| compound | symmetry | theory | DOS within ~0.4 eV of EF [states/eV per atom] | highest Γ-point phonon frequency of the simulation cell [1/cm] |
|---|---|---|---|---|
| cubic In4Sb3As | Pm-3m | r²SCAN | 0.543 | 142.8 |